First-principles data

With ωB97M-V/SMD//B3LYP-D4, we obtain for HO₂⁻ cleavage of the Si–N bond in Si(NHSiH₃)₂(NH₂)–NH₂ (Si3N4 cluster model) in aqueous solution, without O–O bond scission (3 extra explicit H2O, [etchant] = 1 M, associative pathway) (remark: this method missed its lab check) a TS3 electronic energy (Si-N bond breaks, vs. free reactants) of -46.2 kJ mol⁻¹ and a relative electronic energy of the product complex (separated reactants set to zero) of -112.3 kJ mol⁻¹.